| Formula | Case | Theory | Remark | Result |
|---|---|---|---|---|
| amorphous multicomponent oxide with In, Ga and Zn cations in a mole ratio of 1:3:2 | Zn atom (bonded to 4 O; 3.91 Å from the defect) at interstitial H (charge -1; as H on metal; nearest metals In at 1.8 Å, In at 2.3 Å, Ga at 2.4 Å, Ga at 2.7 Å and Ga at 3.1 Å) | HSE06 on r2SCAN geometries | such values missed their lab check; a learned potential made the glass; usually not the lowest form at this charge; includes a lasting rearrangement of the glass; the sign means little, as η is near 1 | C_Q (e²qQ/h) of ⁶⁷Zn -24.8 MHz |
| amorphous multicomponent oxide with In, Ga and Zn cations in a mole ratio of 2:1:3 | Zn atom (bonded to 4 O at 2.03 to 2.14 Å), defect-free quenched configuration #4 | r2SCAN with semicore states | such values missed their lab check; a learned potential made the glass | C_Q (e²qQ/h) of ⁶⁷Zn 24.6 MHz |
| amorphous In-Zn oxide (In:Zn = 1:3) | Zn atom (bonded to 4 O at 1.91 to 2.07 Å), defect-free, quenched sample 5 | r2SCAN with semicore states | such values missed their lab check; a learned potential made the glass; the sign means little, as η is near 1 | C_Q (e²qQ/h) of ⁶⁷Zn 13.2 MHz |
| amorphous oxide of In and Zn in the atomic ratio 1:5 | Zn atom (bonded to 4 O; 3.31 Å from the defect) at interstitial H (charge -1; as H on metal; nearest metals Zn at 1.6 Å, Zn at 1.8 Å, Zn at 2.2 Å, Zn at 3.3 Å and Zn at 3.3 Å) | r2SCAN meta-GGA | such values missed their lab check; a learned potential made the glass; usually not the lowest form at this charge; includes a lasting rearrangement of the glass | C_Q (e²qQ/h) of ⁶⁷Zn -26.5 MHz; asymmetry parameter of the nuclear quadrupole interaction 0.62 |
| melt-quenched amorphous InGaZnO4 (quench rate 270 K/ps) | Zn atom (neighbours O at 2.00, 2.01 and 2.02 Å; H at 1.68 Å; nearest metal Zn at 3.05 Å; 1.68 Å from the defect) at two interstitial H from a split H2 (charge 0; as one H on metal and a hydroxyl; the metals nearest to either H are Zn at 1.7 Å, In at 2.1 Å, Zn at 2.5 Å, Zn at 2.5 Å and In at 2.7 Å) | LAK on r2SCAN geometries | such values missed their lab check; a learned potential made the glass | C_Q (e²qQ/h) of ⁶⁷Zn -6.8 MHz; asymmetry parameter of the nuclear quadrupole interaction 0.16 |
| amorphous multicomponent oxide with In, Ga and Zn cations in a mole ratio of 3:1:1 | Zn atom (bonded to 4 O; 3.71 Å from the defect) at an O vacancy holding one H (charge +1; as H on metal; the missing O was bonded to 2 In and 2 Zn; nearest metals Zn at 1.9 Å, Zn at 1.9 Å, In at 2.1 Å, In at 2.5 Å and Zn at 3.7 Å) | HSE06 on r2SCAN geometries | such values missed their lab check; a learned potential made the glass | C_Q (e²qQ/h) of ⁶⁷Zn -29.0 MHz |
| amorphous oxide of In and Zn in the atomic ratio 1:1 | Zn atom (bonded to 4 O; 3.91 Å from the defect) at an O vacancy (charge 0; the missing O was bonded to 1 In and 2 Zn; nearest metals Zn at 1.4 Å, Zn at 1.7 Å, In at 1.9 Å, Zn at 3.4 Å and Zn at 3.5 Å) | HSE06 on r2SCAN geometries | such values missed their lab check; a learned potential made the glass | C_Q (e²qQ/h) of ⁶⁷Zn 23.2 MHz |
| amorphous Ga-Zn oxide (Ga:Zn = 1:1) | Zn atom (bonded to 4 O; 3.86 Å from the defect) at interstitial H (charge -1; as a hydroxyl; nearest metals Zn at 2.2 Å, Zn at 2.3 Å, Zn at 2.4 Å, Zn at 2.5 Å and Zn at 2.8 Å) | LAK on r2SCAN geometries | such values missed their lab check; a learned potential made the glass; metals trap two of the electrons; includes a lasting rearrangement of the glass | C_Q (e²qQ/h) of ⁶⁷Zn -18.0 MHz |
| amorphous multicomponent oxide with In, Ga and Zn cations in a mole ratio of 1:3:6 | Zn atom (bonded to 4 O; 3.51 Å from the defect) at interstitial H (charge +1; as a hydroxyl; nearest metals Ga at 2.4 Å, Ga at 2.5 Å, Zn at 2.8 Å, In at 3.4 Å and Zn at 3.5 Å) | HSE06 on r2SCAN geometries | such values missed their lab check; a learned potential made the glass | C_Q (e²qQ/h) of ⁶⁷Zn 13.0 MHz |
| amorphous In-Zn oxide (In:Zn = 1:2) | Zn atom (bonded to 4 O at 1.94 to 2.08 Å), defect-free, quenched sample 7 | LAK on r2SCAN geometries | such values missed their lab check; a learned potential made the glass | C_Q (e²qQ/h) of ⁶⁷Zn 18.2 MHz |
| amorphous In-Zn oxide (In:Zn = 5:1) | Zn atom (bonded to 5 O at 2.00 to 2.32 Å), defect-free, quenched sample 7 | LAK on r2SCAN geometries | such values missed their lab check; a learned potential made the glass | C_Q (e²qQ/h) of ⁶⁷Zn 25.2 MHz |
| amorphous oxide of Ga and Zn in the atomic ratio 1:2 | Zn atom (bonded to 4 O at 1.92 to 1.98 Å) (the lower in coupling of 2 such), defect-free quenched configuration #6 | LAK on r2SCAN geometries | such values missed their lab check; a learned potential made the glass | C_Q (e²qQ/h) of ⁶⁷Zn 7.9 MHz |
| amorphous multicomponent oxide with In, Ga and Zn cations in a mole ratio of 5:1:6 | Zn atom (bonded to 4 O; 2.63 Å from the defect) at interstitial H (charge -1; as H on metal; nearest metals In at 1.8 Å, Ga at 2.2 Å, Zn at 2.6 Å, Zn at 2.7 Å and Ga at 2.9 Å) | r2SCAN meta-GGA | such values missed their lab check; a learned potential made the glass; usually not the lowest form at this charge; the sign means little, as η is near 1 | C_Q (e²qQ/h) of ⁶⁷Zn -19.8 MHz; asymmetry parameter of the nuclear quadrupole interaction 0.99 |
| amorphous oxide of Ga and Zn in the atomic ratio 1:5 | Zn atom (bonded to 4 O at 1.89 to 2.03 Å), defect-free quenched configuration #6 | r2SCAN with semicore states | such values missed their lab check; a learned potential made the glass | C_Q (e²qQ/h) of ⁶⁷Zn -23.5 MHz |
| amorphous In-Ga-Zn oxide (In:Ga:Zn = 5:1:3) | Zn atom (neighbours O at 2.03, 2.06, 2.08 and 2.13 Å; H at 1.68 Å; nearest metal In at 2.88 Å; 1.68 Å from the defect) at interstitial H (charge -1; as H on metal; nearest metals Zn at 1.7 Å, In at 1.9 Å, In at 2.7 Å, In at 3.3 Å and Ga at 3.3 Å) | HSE06 on r2SCAN geometries | such values missed their lab check; a learned potential made the glass; usually not the lowest form at this charge | C_Q (e²qQ/h) of ⁶⁷Zn 16.8 MHz; asymmetry parameter of the nuclear quadrupole interaction 0.59 |
| amorphous oxide of In and Zn in the atomic ratio 2:1 | Zn atom (bonded to 4 O; 3.82 Å from the defect) at interstitial H (charge -1; as a hydroxyl; nearest metals Zn at 2.5 Å, Zn at 2.6 Å, In at 2.7 Å, In at 2.8 Å and In at 2.9 Å) | r2SCAN meta-GGA | such values missed their lab check; a learned potential made the glass; metals trap two of the electrons, and in HSE06 such forms are almost never as stable as charge +1; includes a lasting rearrangement of the glass | C_Q (e²qQ/h) of ⁶⁷Zn -23.5 MHz; asymmetry parameter of the nuclear quadrupole interaction 0.81 |